First-principles data

formula, space group, case, theory, remark, κph at T = 200 K [W/m-K], κph at T = 400 K [W/m-K], κph at T = 600 K [W/m-K]
bixbyite diindium trioxide, -, "copper atom occupying an indium lattice site, 1×10²⁰ cm⁻³ of neutral defects at In(S6) sites, each with 2 unpaired electrons", r2SCAN + T-matrix and Boltzmann transport, this method missed its lab check; leaves out scattering by the defect's spin or reorientation, 21.7, 9.36, 6.22
beta-gallium sesquioxide, -, "platinum atom occupying a gallium lattice site, direction-averaged, octahedral Ga position, defect charge +1, N_defect = 1 x 10^20 cm^-3, carrier scattering of phonons omitted", HSE06 (partly with r2SCAN force constants) + T-matrix and Boltzmann transport, the same calculation in r2SCAN missed its lab check on dopants that give free carriers; the defect's scattering is probably a little low, 23.2, 10.9, 7.21
sapphire (aluminum(III) oxide), -, "gadolinium atom occupying an aluminum lattice site, charge state 0, defect concentration 1×10²⁰ cm⁻³, orientational average", PBEsol (partly with r2SCAN force constants) + T-matrix and Boltzmann transport, the same calculation in r2SCAN missed its lab check; may not be converged in the phonon mesh, 35.0, 18.3, 12.9
boron nitride, F-43m, "copper atom occupying a boron lattice site, defect charge -2, concentration 1e20 cm⁻³, carrier-phonon scattering not included", HSE06 (partly with r2SCAN force constants) + T-matrix and Boltzmann transport, "the same calculation in r2SCAN missed its lab check on dopants that give free carriers; the defect's scattering is probably a little low; from a small supercell, whose images affect the defect strongly", 549, 312, 263